First-principles data

Al1 Rh1 (space group Pm3̄m), vanadium diffusing by the vacancy mechanism, substituting for Rh, as a complex with a vacant Rh site | r²SCAN | net atomic charge of V from Bader analysis, lowest-energy state 0.37 e | magnetic moment of V in the lowest-energy state 2.21 μB | defect relaxation volume in the ground state -1.5 Å³ | minimum V-Al distance in the ground state 2.61 angstrom | minimum V-Rh distance in the ground state 2.96 angstrom